With DFT (r2SCAN), we obtain for Dy$_2$FeC$_4$ (Ibam) a nearest neighbours (C–C) of 1.37 Å, a nearest neighbours (Fe–C) of 1.91 Å and a nearest neighbours (Dy–C) of 2.39 Å.
Calculations on LaY$_3$S$_6$ (P2$_1$/m) with DFT (r2SCAN) yield a mean phonon frequency (La) of 109 cm-1, a mean phonon frequency (Y) of 145 cm-1 and a mean phonon frequency (S) of 227 cm-1.
With r²SCAN+U+rVV10, we obtain for Ni(OH)2 (P-3m1) a nearest neighbours (O–H) of 0.96 Å and a nearest neighbours (Ni–O) of 2.07 Å.
With HSE06 + spin-orbit coupling, we obtain for Ca2MgSbN (P4/mmm) a undoped carriers of each sign (300 K) of 1.6e+18 per cm³, a undoped carriers of each sign (600 K) of 7e+18 per cm³ and a undoped carriers of each sign (900 K) of 1.5e+19 per cm³.
Calculations on Ca2FeTaO6 (P21/c) (at 300 K) with r²SCAN+U yield a lattice thermal conductivity (a) of 5.2 W/(m K), a lattice thermal conductivity (b) of 4.7 W/(m K) and a lattice thermal conductivity (c) of 5.2 W/(m K).
Calculations on Ti2Pt2InSb (I-42d) with DFT (r2SCAN) (remark: without LO-TO splitting) yield a highest zone-center phonon of 263 cm-1.
With r²SCAN + spin-orbit coupling, we obtain for electron carriers in TaS$_4$ (C2/c) (remark: The undoped crystal's own electrons and holes change the coefficient by 10 μV/K or more up to 10¹⁸ per cm³ at 600 K and up to 10¹⁹ at 900 K, and the second set's often at heavier doping and lower temperature too. Those values hang on the gap, and on giving electrons and holes the same relaxation time. r2SCAN usually makes a gap too narrow. HSE06 gives these bands a gap of 1.29 eV) a Seebeck coefficient at 600 K (doping 1e+18 per cm³) of -527 μV/K, a Seebeck coefficient at 600 K (doping 1e+19 per cm³) of -429 μV/K, a Seebeck coefficient at 600 K (doping 1e+20 per cm³) of -241 μV/K and a Seebeck coefficient at 600 K (doping 1e+21 per cm³) of -91 μV/K.
With DFT (r2SCAN), we obtain for Er2Cu(SO4)2(TeO3)2 (P-1) (at 300 K) a median free path (heat carriers) of 21 nm, a median speed (heat carriers) of 2.4 km/s and a median lifetime (heat carriers) of 7.8 ps.
With r²SCAN + spin-orbit coupling, we obtain for BaSrMgAsP (Cmc2$_1$) a undoped carriers of each sign (600 K) of 1.8e+14 per cm³ and a undoped carriers of each sign (900 K) of 2.5e+16 per cm³.
Calculations on YTiSbO$_6$ (P312) with DFT (r2SCAN) (remark: without LO-TO splitting) yield a highest zone-center phonon of 689 cm-1.
With r²SCAN+rVV10, we obtain for CsCl-type TlI a rms displacement along one axis at 298 K (Tl) of 0.208 Å and a rms displacement along one axis at 298 K (I) of 0.159 Å.
Calculations on electron carriers in Zn(NH$_3$)$_2$Se$_4$ (P2$_1$) with HSE06 + spin-orbit coupling yield a highest power factor over relaxation time (300 K) of 11 ×10¹⁰ W/(m K² s), a highest power factor over relaxation time (600 K) of 22 ×10¹⁰ W/(m K² s) and a highest power factor over relaxation time (900 K) of 36 ×10¹⁰ W/(m K² s).